Computed values

## Be/CdS(10-10)
r²SCAN results
interfacial energy per unit area (γ<sub>int</sub>): 0.519 J/m^2

## P6222 NbGe2(0001) on P63/mmc Mg(0001)
r²SCAN+rVV10 results
work of separation W<sub>sep</sub>: 1.80 J/m^2
minimum interfacial distance: 2.61 angstrom
interfacial contact potential: 0.471 eV

## rock-salt KH(100)/cubic MgSe(100) heterostructure, fit 2
r²SCAN+rVV10 with HSE06 band edges results
E<sub>v</sub>(KH) - E<sub>v</sub>(MgSe): -0.00208 eV
E<sub>c</sub>(KH) - E<sub>c</sub>(MgSe): 1.97 eV

## P63/mmc Mg(10-11) on R-3m LaCuO2(01-12)
r²SCAN+rVV10 with HSE06 band edges results
remark: this method failed a lab check: a barrier's change between two metals on one substrate
Schottky barrier Φ<sub>n</sub>: 0.905 eV
Schottky barrier Φ<sub>p</sub>: 2.91 eV

## GeH/MoS<sub>2</sub> bilayer
r²SCAN+rVV10 results
binding energy between the layers: 10.1 meV/Å²
interlayer separation: 2.63 angstrom
interfacial dipole step ΔV: -0.0115 eV

## Pnma SrV2O6(001) on Cmcm Al2TiO5(010)
r²SCAN+rVV10 results
work of separation W<sub>sep</sub>: 1.32 J/m^2
minimum interfacial distance: 1.97 angstrom
interface dipole barrier: -0.904 eV

## P63/mmc Zr2InN(0001) on P63/mmc ScAl3C3(0001)
r²SCAN+rVV10 results
minimum interfacial distance: 2.55 angstrom
interface dipole barrier: 2.00 eV

## film of zinc-blende AlSb(110) on trigonal SiO<sub>2</sub>(01-11)
r²SCAN+rVV10 results
work of separation W<sub>sep</sub>: 0.703 J/m^2
minimum interfacial distance: 1.74 angstrom
interface dipole barrier: -0.372 eV